With r2SCAN+rVV10, we obtain for a film of LaFeO$_3$(100) [Pnma] on CaSnO$_3$(100) [Pnma] a work of separation of 3.01 J/m², a shortest distance across of 2.01 Å and an interface dipole of -0.187 eV.